DFT results

r2SCAN predicts that an H atom (neighbours Ga at 1.68 Å (which has 2 O), In at 1.94 Å (5 O); nearest O at 2.69 and 2.74 Å) at an O vacancy holding one H (charge 0; as H on metal; the missing O was bonded to 2 In and 1 Ga; nearest metals Ga at 1.7 Å, In at 2.0 Å, In at 2.4 Å, Ga at 3.3 Å and Zn at 3.4 Å) in a-InGaZnO4 (cooling rate 3 K/ps) (remark: a learned potential made the glass; it may ionize in a larger cell; this form is never the stable one in HSE06) has a net s spin on the atom (in its PAW sphere) of 0.012 electrons.